Simulation summary

Within DFT-PBEsol, the (100) surface plane of tetragonal HfO2 (9.0 Å film) is found to have an electron affinity of 1.96 eV. As measured, HfO2 (phase not stated) has an electron affinity of 2.7 eV.
Within DFT (LDA), a sheet of WSSe (R3m, No. 160) (1 layer) (remark: doubtful) is found to have an electron affinity of 3.51 eV.
Within DFT-r2SCAN, the (001) surface of KSbSe2 (P2/c) (18.8 Å film) is found to have an electron affinity of 3.60 eV.
The (110) surface plane of rock-salt BaS (6.8 Å film) was studied in DFT-PBE, where its electron affinity equals 2.29 eV. In experiments on BaS (cubic, Fm-3m), the electron affinity is 0.84 eV (800 K).
Within DFT-PBE, the (11-20) surface plane of ilmenite-type MgGeO3 (R-3, No. 148) (7.4 Å film) is found to have an electron affinity of 4.19 eV.
Within DFT-PBEsol, the (001) surface of Na3SbS4 (I-43m) (7.1 Å film) is found to have an electron affinity of 4.19 eV.
The (100) surface plane of α-PbO2-type SnO2 (4.8 Å film) was studied in DFT-PBE, where its electron affinity equals 6.52 eV. Measurements on SnO2 (P42/mnm) find an electron affinity of 4.8 eV.
Within HSE06@PBE, a sheet of PtO2 (P6_3mc, No. 186) (4 layers) (remark: doubtful) is found to have an electron affinity of 5.14 eV.